Calculated properties

## AuCu3-type ThSn₃
r²SCAN results
electrons per atom (filled shells, Th 6d): 2.8
band centre from the Fermi level (filled shells, Th 6d): -3.25 eV
electrons per atom (filled shells, Th 5f): 0.7
band centre from the Fermi level (filled shells, Th 5f): -1.11 eV
electrons per atom (filled shells, Sn 5s): 1.5
band centre from the Fermi level (filled shells, Sn 5s): -7.18 eV

## Hf₄AuInC₂ (P-6m2, #187)
r²SCAN results
states at Fermi level with spin-orbit coupling: 0.59 per eV per atom

## Ca₂FeNb₂O₈ (C2/c, #15)
r2SCAN+U results
shear modulus: 41.5 GPa
Young's modulus: 111 GPa
Poisson ratio: 0.33
density: 4.63 g/cm³
hydrostatic bulk modulus: 104 GPa
universal anisotropy index: 1.1

## WO₃N₂H₄ (P3₂21, #154)
r2SCAN+U+rVV10 results
electrons per atom (filled shells, H 1s): 0.4
band centre from the valence band top (filled shells, H 1s): -6.15 eV

## Ti₂NiGa₂ (P4/mbm, #127)
r²SCAN results
calculated band gap: 0.00 eV

## YPd₈ (I4/mmm, #139)
r²SCAN results
absorption of a small sphere in water (400 to 700 nm): 19 μm²/μm³
absorption of a small sphere in water (700 to 1350 nm): 4.6 μm²/μm³

## Pd2Ag5Ga (Pbam)
r²SCAN results
states at the Fermi level per eV per atom of its element (Pd 4d): 0.26
states at the Fermi level per eV per atom of its element (Ag 4d): 0.043
states at the Fermi level per eV per atom of its element (Ga 4s): 0.11
states at the Fermi level per eV per atom of its element (Ga 4p): 0.54

## SrCmVO₄ (Aem2, #39)
r2SCAN+U shifted to the HSE06 gap results
refractive index at long wavelengths: 2.20
electronic permittivity: 4.82
refractive index at 589 nm: 2.35
birefringence at long wavelengths: 0.159
birefringence at 589 nm: 0.332
onset of direct absorption at 1 per μm: 2.56 eV

## Dy₄FeGa₁₂ (Im-3m, #229)
r²SCAN results
unscreened plasma energy of free electrons: 4.08 eV
lowest plasmon: 14.52 eV
plasmonic quality −ε1/ε2 at 633 nm: 0.16
sunlight absorbed by an opaque piece: 34 %
daylight through a 10 nm film: 16 %
mean interband ε2 from 800 to 2500 nm: 53

## RbTlFe₂I₈ (C2/m, #12)
r2SCAN+U+rVV10 shifted to the HSE06 gap results
refractive index at 589 nm (at 4° from c): 2.49
refractive index at 589 nm (nearly perpendicular to the bc plane): 2.55
refractive index at 589 nm (along b): 2.60

## C₄H₄N₆O₄ (P2₁/c, #14)
r2SCAN+SOC results
valence spin splitting: 0.00 meV
valence spin splitting coefficient α: 0.00 eV Å
conduction spin splitting: 0.00 meV
conduction spin splitting coefficient α: 0.00 eV Å

## MgSb4Se7 (P-3m1)
r2SCAN+rVV10 results
calculated least direct gap with spin-orbit coupling: 0.23 eV

## MgRhAu₂ (P4/mmm, #123)
r²SCAN results
mean Bader charge (Mg): 1.64 e
mean Bader charge (Rh): -0.39 e
mean Bader charge (Au): -0.62 e

## Bi₂VSe₄ (C2/m, #12)
r2SCAN+rVV10 results
calculated band gap: 0.47 eV

## NiPd14Au (Amm2)
r²SCAN results
plasma frequency: 4.59 eV
rms Fermi velocity: 3.39 ×10⁵ m/s
resistivity times mean free path: 10.4 ×10⁻¹⁶ Ω m²
lowest plasma frequency: 3.71 eV
highest plasma frequency: 5.03 eV
resistivity times mean free path along best axis: 8.62 ×10⁻¹⁶ Ω m²

## TaNb6Bi (Pm-3)
r²SCAN results
reflectance (450 nm): 57 %
reflectance (550 nm): 58 %
reflectance (633 nm): 60 %
reflectance (650 nm): 61 %